Calculated properties

Within harmonic transition-state theory on rev-vdW-DF2, the decomposition of surface-bound Ru(CH2CHCHCH2)(CO)3 to surface-bound Ru(CH2CHCHCH)(CO)3 and hydrogen adatom on Ru(0001) (remark: this method missed its lab check on barriers) is found to have a lg(k_fwd/s⁻¹) at 200 °C of 11.2, a lg(k_fwd/s⁻¹) at 300 °C of 11.6, a lg(k_fwd/s⁻¹) at 400 °C of 11.8, a log10 k_b (s⁻¹ per site, unit coverages) at 300 °C of 7.7 and a log10 of the reaction probability per gas-surface collision at 300 °C of 0.0.